Calculated properties

r2SCAN meta-GGA gives the Cu$_{Ga}$–O$_{As}$ center in zinc-blende gallium arsenide (defect charge -1, point group C3v) an average O–Ga bond length (3 bonds of the defect O, 64-site supercell, single k-point) of 2.015 Å and a total spin magnetic moment of 0 μB.
r2SCAN molecular dynamics gives the Ga knock-on in gallium antimonide (GaSb) [F-43m] (4-fold coordinated by Sb, 144 atoms in the cell, 0 K, knock-on direction ≈3° from [110] and 38° from an outward bond vector, Ga atom 4.3 Å ahead and 0.2 Å off that line) (remark: not checked against measurements; from the kinematics of one head-on collision with a free atom) a kinematic threshold energy E$_{th}$ of incident Xe ions for any lasting lattice damage of 8.75 eV and a knock-on threshold E$_{th}$ (incident electron energy, any stable defect) of 209 keV.
PBE0-D3(BJ)/SMD//B3LYP-D4 gives the B(OH)$_2$-OSi(OH)$_3$ + HF reaction in water (B–O cleavage, borosilicate glass cluster model) (with 1 more explicit water and 1 M etchant, adduct-forming associative path) (remark: this method missed its lab check; in ωB97M-V/SMD it lies below a neighboring minimum, so is no barrier from that side) a G$_{rel}$ of the 4th TS (B–O bond-breaking step, 25 °C, separated reactants as reference) of 41.3 kJ/mol.
ωB97M-V/SMD//B3LYP-D4 gives Ge–Cl bond cleavage in Ge(OH)$_3$-Cl by HCl in aqueous solution (associative mechanism, 3 additional explicit waters, preformed etchant complex at 1 mol/L) (remark: this method missed its lab check) a Gibbs free energy barrier at 25 °C (largest rise from the reactants or any preceding minimum) of 25.1 kJ/mol and a log10 of the per-bond transition state theory rate in s⁻¹ at 25 °C with 1 M preformed etchant complex of 8.4.
DD-r2SCAN predicts that the Si$_{B}$ defect in h-boron nitride [P6$_3$/mmc] (total magnetic moment 0 μB for q = +1 and 1 μB for q = 0) has a configuration-coordinate difference ΔQ between the q = +1 and q = 0 equilibrium geometries of 5.76 amu^½ Å and a maximum displacement of any atom between the q = +1 and q = 0 geometries of 0.84 Å.
DD-PBE0 on HSE06 geometries gives the Zr$_{Y}$–Vac$_{O}$ center in bixbyite yttrium oxide (charge 0, spin 1/2, on the Y site with 6 O at a mean 2.28 Å, about C1 symmetry, nucleus: Y with 5 O at 2.23 to 2.32 Å, 4.3 Å from the atom with the most spin) a net spin within the atom's Voronoi cell of 0.082 electrons.
r2SCAN meta-GGA predicts that the C$_{O}$–K$_{i}$ center in alpha-quartz silica [P3$_2$21] (charge-state-specific ground-state geometry) (remark: not checked against measurements) has a relaxation volume in charge state -1 with the Fermi level at the valence band maximum of 31.6 Å3, a relaxation volume in charge state -1 with the Fermi level at the conduction band minimum of 16.7 Å3, a formation energy shift per percent of tensile biaxial (001) strain, q = -1, at E$_F$ = E$_V$ of -143 meV/%, a strain derivative of the defect formation energy for uniaxial stress along [100] (tensile strain positive), charge state -1, E$_F$ at the VBM, minimum over defect orientations of -82 meV/% and an upper limit over orientations of the formation energy vs. tensile strain slope, uniaxial stress along [100], charge -1, Fermi energy at the valence band edge of -22 meV/%.
LAK on r2SCAN geometries gives an O atom (bonded to 3 Ga; 3.11 Å from the defect) at an O vacancy holding two H (charge 0; as two H on metals; the missing O was bonded to 2 Ga and 1 Zn; nearest metals Ga at 1.7 Å, Ga at 1.9 Å, Zn at 2.0 Å, Ga at 3.0 Å and Ga at 3.2 Å) in non-crystalline Ga-Zn oxide of metal composition Ga:Zn = 5:1 (remark: such values missed their lab check; a learned potential made the glass) a ¹⁷O quadrupole coupling constant (C_Q) of 4.02 MHz.
rev-vdW-DF2 gives an ordered monolayer of the aminosilane C15H33NSi (O-H* + R-SiMe2(NMe2) → O-SiMe2R* + HNMe2, R = undec-10-enyl) on 4H-SiC(0001) surface with 1 ML OH (one per outermost Si atom) (packing density 2.44 molecules/nm², 1 per supercell) (remark: this kind of calculation missed its lab check; on the hexagonally stacked one of this polytype's two terraces) a molecular layer thickness, taken as the vertical distance from the uncoated surface's top atom to the layer's top atom, H not counted of 8.7 Å.
r2SCAN+rVV10 gives polar orthorhombic (Pca21) Hf0.5Zr0.5O2 ((101) film at +1% biaxial strain, one quasi-random Hf16Zr16O64 cell, uniform polarization reversal with the polar and spacer layers swapping roles) (remark: this method missed its lab check; another path to the same state is lower; real films switch at far lower fields) an intrinsic coercive field from the maximum slope of the switching path, forward of 16.7 MV/cm and an intrinsic coercive field from max. dE/dP along the path, backward switching of 16.2 MV/cm.
PBE0-D3(BJ)//ωB97X-D3(BJ) gives the gas-phase dissociative ionization e⁻ + PtHMe(cod) → PtH(cod) + CH3⁺ + 2 e⁻ (cod: 1,5-cyclooctadiene) (remark: not checked against measurements) a thermochemical threshold E$_{th}$(0 K) of 13.03 eV.
CCSD(T) with measured sublimation enthalpies and rev-vdW-DF2's formation energy of the solid gives the reaction Cu(P(CH3)3)(acac)(g) + 3 Al(C2H5)3(g) → CuAl2(s) + Al(C2H5)2(acac)(g) + P(CH3)3(g) + 7 C2H4(g) + 7/2 H2(g) (acac: acetylacetonate) an enthalpy change of the reaction at 298 K of 2.67 eV.